DFT results

We ran optB88-vdW//rev-vdW-DF2 on the reaction Ti(N(CH3)2)2(C2H4)Cl* → Ti(N(CH3)2)2Cl* + C2H4* on Al-terminated γ-TiAl(110) (remark: this method puts whole depositions too far uphill) and found that its reaction energy relative to isolated adsorbed species, without coadsorbate interactions is 0.13 eV.
We ran RPBE//rev-vdW-DF2 on the dissociation of adsorbed HI into adsorbed H and I on Mo(321) (remark: not checked against measurements) and found that its reaction energy relative to isolated adsorbed species, without coadsorbate interactions is -2.46 eV.
When the reaction Al(CH3)2Cl* + ScCl3* → Al(CH3)2Cl2* + ScCl2* on Al/Sc-terminated Al3Sc(111) is calculated with RPBE//rev-vdW-DF2 (remark: this method puts whole depositions too far uphill), the reaction energy relative to isolated adsorbed species, without coadsorbate interactions is 0.94 eV.
We ran optB88-vdW//rev-vdW-DF2 on the reaction CHCHC* → CHCC* + H* on Al-terminated Al3Ti(110) (remark: not checked against measurements) and found that its reaction energy relative to isolated adsorbed species, without coadsorbate interactions is 0.28 eV.
We ran r2SCAN+rVV10 on the reaction WOCl4 → WCl4* + O* on bare W(110) (1.13 nm² cell) (remark: not checked against measurements) and found that its final-state energy with products adsorbed, relative to reactants at infinite separation is -6.40 eV.
When the reaction SiFN(CH3)2* → N(CH3)2* + SiF* on Ru/Si-terminated CsCl-type RuSi(110) is calculated with RPBE//rev-vdW-DF2 (remark: not checked against measurements), the reaction energy relative to isolated adsorbed species, without coadsorbate interactions is 0.95 eV.
We ran r2SCAN+rVV10//rev-vdW-DF2 on decomposition of adsorbed CHCHCC to adsorbed C2H2 and adsorbed C2 on Al/Rh-terminated RhAl(110) (remark: not checked against measurements) and found that its reaction energy relative to isolated adsorbed species, without coadsorbate interactions is -0.21 eV.
We ran RPBE//rev-vdW-DF2 on the reaction Mo(N(CH3)2)4(NH)* → Mo(HN(CH3)2)(N(CH3)2)3N* on Mo/N-terminated β-Mo2N(001) (remark: this method puts whole depositions too far uphill) and found that its reaction energy relative to isolated adsorbed species, without coadsorbate interactions is 0.55 eV.
When the etch step (*O)3Si(CH3) + HCl(g) → (*O)2SiCl(CH3) + *OH (HCl breaking the Si-O back bond) on amorphous SiO2 with 4.1 Si-CH3 per nm² (at the Si that starts bonded to O at 1.61, O at 1.64, O at 1.66 and C at 1.84 Å, whose 1.66 Å bond breaks, 1.45 nm² cell) is calculated with HSE06-D3(BJ)//r2SCAN+rVV10 with a CCSD(T) cluster correction (remark: not checked against measurements; may include the release of crowding strain; one patch of a glass that a learned potential made; one site of one small amorphous model), the product energy relative to the separated reactants is -0.92 eV.
When the reaction RhCp(CO)2* + O* → RhCp(CO)* + CO2* on Rh(111) is calculated with RPBE//rev-vdW-DF2 (remark: this method puts whole depositions too far uphill), the reaction energy relative to isolated adsorbed species, without coadsorbate interactions is 0.35 eV.
We ran rev-vdW-DF2//r2SCAN+rVV10 on the reaction 2 Sb (top layer) → Sb2(g) + a dimer vacancy (desorption of a group V dimer) at the two atoms of one dimer (bare Sb and bare Sb) on clean Ge(001)-2×1 (2.56 nm² cell) (remark: not checked against measurements) and found that its reaction energy with products at infinite separation is 4.27 eV.
When the reaction Ir(C2H4)* → Ir* + C2H4* on Ir(111) precovered with 3.9 CO per nm² (1.03 nm² cell) is calculated with r2SCAN+rVV10//rev-vdW-DF2 (remark: this method puts whole depositions too far uphill), the reaction energy relative to isolated adsorbed species, without coadsorbate interactions is 1.11 eV.
We ran rev-vdW-DF2 on the reaction Ni(tmeda)* → Ni* + tmeda* on Ni/Si-terminated NiSi(111) (tmeda: tetramethylethylenediamine) (remark: this method puts whole depositions too far uphill) and found that its reaction energy relative to isolated adsorbed species, without coadsorbate interactions is 0.44 eV.
When the reaction Ru(dmbd)(CO)3 → Ru(dmbd)(CO)3* (between the inhibitors; Ru(dmbd)(CO)3 = tricarbonyl(2,3-dimethylbutadiene)ruthenium) at a full inhibitor layer of butanal (bound by butanal → C4H7O* + ½ H2; 3.8 per nm²), less one molecule per cell, on Ru(0001) (clean surface) (1.57 nm² cell) is calculated with optB88-vdW//r2SCAN+rVV10 (remark: not checked against measurements; the inhibitors move aside, over an unknown barrier), the final-state energy with products adsorbed, relative to reactants at infinite separation is -2.44 eV.
When the surface reaction CH3C(CH)NCCHN_ads → CH3C(C)NCCHN_ads + H_ads on CoAl(110), Al/Co termination is calculated with r2SCAN+rVV10//rev-vdW-DF2 (remark: not checked against measurements; the energy of spin polarization is rev-vdW-DF2's; the slab's lower magnetic state isn't used), the reaction energy relative to isolated adsorbed species, without coadsorbate interactions is -0.19 eV.
We ran HSE06-D3(BJ)//r2SCAN+rVV10 on the reaction Mg (adatom) + Al (top layer) → Mg (top layer) + Al (adatom) (an adatom's exchange into the top layer) on clean AlAs(110) surface (1.36 nm² cell) (remark: not checked against measurements) and found that its reaction energy is 0.54 eV and its reaction energy to the product at the most stable site found is -0.29 eV.
We ran rev-vdW-DF2//r2SCAN+rVV10 on the reaction Be (adatom) + In (top layer) → Be (top layer) + In (adatom) (an adatom's exchange into the top layer) on clean InN(11-20) surface (1.40 nm² cell) (remark: not checked against measurements) and found that its reaction energy is -2.01 eV and its reaction energy to the product at the most stable site found is -2.30 eV.
We ran RPBE//r2SCAN+rVV10 on the etch step *PtO + *O → PtO2(g) (the Pt is an adatom, and takes O from the terrace) on Pt(111) with 8.4 O/nm² on the terrace (1.07 nm² cell) (remark: not checked against measurements) and found that its ΔE_rxn (to separated products) is -1.14 eV, its energy change of the surface reaction up to the adsorbed products, without desorption is -1.57 eV and its desorption energy (E_des) of the gas-phase product is 0.42 eV.
When the reaction Ni(cyclo[CCHCHCHCH])(Cp)* → Ni(Cp)* + cyclo[CCHCHCHCH]* on Ni-terminated δ-Ni2Si(100) (axes b < a < c) is calculated with rev-vdW-DF2 (remark: this method puts whole depositions too far uphill), the reaction energy relative to isolated adsorbed species, without coadsorbate interactions is 0.52 eV.
We ran RPBE//rev-vdW-DF2 on SiHN(C(CH3)(NCH3))(CH3)(a) fragmentation to SiN(C(CH3)(NCH3))(CH3)(a) + H(a) on (111)-oriented CoSi2 with a terminating layer of Si (remark: not checked against measurements) and found that its reaction energy relative to isolated adsorbed species, without coadsorbate interactions is -0.77 eV.
When the reaction SiH3* → SiH2* + H* (decomposition of an adsorbed fragment; the group's H moves to a surface Si atom that is two bonds from its site) at two neighbouring atoms of a step's edge (Si-SiH3 and bare Si) on stepped 4H-SiC(000-1) surface with bilayer steps, H-terminated except at the reaction site (2.62 nm² cell) is calculated with r2SCAN+rVV10 (remark: not checked against measurements), the reaction energy is -0.10 eV.
We ran RPBE//rev-vdW-DF2 on the reaction CH2NH2* → CH2NH* + H* on Si-terminated ZrSi2(021) (axes c < a < b) (remark: not checked against measurements) and found that its reaction energy relative to isolated adsorbed species, without coadsorbate interactions is 0.17 eV.
When the reaction [C5H7O2]* + MoO2Cl2 → Cl* + [C5H7O2]MoO2Cl* at a full inhibitor layer of acetylacetone (enol) (bound by Hacac → C5H7O2* + ½ H2; 2.7 per nm²) on bare Cu(111) (1.48 nm² cell) is calculated with r2SCAN+rVV10 (remark: not checked against measurements), the final-state energy with products adsorbed, relative to reactants at infinite separation is -1.41 eV.
We ran optB88-vdW//rev-vdW-DF2 on the CH2CCH2* → CH2C* + CH2* reaction on silicon-terminated IrSi(011) (axes b < a < c) (remark: not checked against measurements) and found that its reaction energy relative to isolated adsorbed species, without coadsorbate interactions is 0.36 eV.
When the reaction BH2* → BH* + H* (decomposition of an adsorbed fragment; the group's H moves to a surface Si atom that is three or more bonds from its site, and its B atom bonds to a surface Si atom that is two bonds from its site) at the two atoms of one dimer (Si-BH2 and Si-H) on otherwise clean Si(001)-2×1 with one P atom in the nearest like top site not bonded to the site (2.36 nm² cell) is calculated with RPBE//r2SCAN+rVV10 (remark: not checked against measurements; a bare dimer is flat rather than buckled in some state; the surface rearranged as it relaxed), the reaction energy is -0.23 eV and the reaction energy to the product at the most stable site found is -0.61 eV.
When the reaction Mo(CO)6* → Mo(CO)5* + CO* on Si-terminated tetragonal MoSi2(112) precovered with 15.7 Si per nm² (1.65 nm² cell) is calculated with rev-vdW-DF2 (remark: this method puts whole depositions too far uphill; the surface itself rearranges; the layer rearranges into a lower form than its reference; the search may have missed a lower arrangement of the layer; the layer is metastable), the reaction energy relative to isolated adsorbed species, without coadsorbate interactions is -0.33 eV.
When the surface reaction HCO_ads → CO_ads + H_ads on IrAl(110), Al/Ir termination is calculated with RPBE//rev-vdW-DF2 (remark: not checked against measurements), the reaction energy relative to isolated adsorbed species, without coadsorbate interactions is -1.27 eV.
We ran HSE06-D3(BJ)//r2SCAN+rVV10 on the reaction Cl* + H* → HCl(g) (recombinative desorption) at neighbouring atoms of two dimers in one row (Si-Cl and Si-H) on Si(001) 2×1 surface, H-terminated away from the reaction site, with one As atom immediately beneath the site (2.36 nm² cell) (remark: not checked against measurements; its electronic state is in doubt) and found that its reaction energy with products at infinite separation is 2.08 eV and its pre-desorption reaction energy (to adsorbed products) is 1.79 eV.
We ran r2SCAN on r2SCAN+rVV10 geometries on the reaction Si-O + H2O → Si-OH + H-O of one molecule with one Si-O bond in glassy Si2N2O (at one 1.63 Å bond picked for a low transition state, with the attacked Si bonded to 3 O and 1 N, and the leaving O to 2 Si at an angle of 122° to the bond) (remark: the same calculation in r2SCAN+rVV10 missed its lab check on reaction energies; a learned potential made the glass; the attacked bond doesn't fully break) and found that its net reaction energy E_rxn (reference: molecule in vacuum and empty glass matrix, negative values favorable) is -0.34 eV.
When the reaction O-H* + WF6 → O-WF5* + HF (first ligand exchange) on a-InGaZnO4 with 6.9 OH/nm² (1.16 nm² cell) is calculated with rev-vdW-DF2//r2SCAN+rVV10 (remark: not checked against measurements; one patch of a glass that a learned potential made), the E_rxn at the most stable site found (separated products vs. separated reactants) is -0.75 eV.
When the reaction O-H* + HfI4 → O-HfI3* + HI on TiN(111) with a full monolayer of O at the next-layer N lattice sites and 1/3 ML H bonded to O (0.93 nm² cell) is calculated with RPBE//r2SCAN+rVV10 (remark: not checked against measurements), the final-state energy with products adsorbed, relative to reactants at infinite separation is 0.64 eV, the reaction energy between isolated reactants and isolated products is 0.56 eV and the product desorption energy is -0.08 eV.
When the reaction Hf(OiPr)4 → Hf(OiPr)3* + OiPr* (Hf(OiPr)4 = tetraisopropoxohafnium) on a-TiO2 (4.1 OH/nm²) (1.46 nm² cell) is calculated with HSE06-D3(BJ)//r2SCAN+rVV10 (remark: not checked against measurements; one patch of a glass that a learned potential made), the final-state energy with products adsorbed, relative to reactants at infinite separation is -2.56 eV.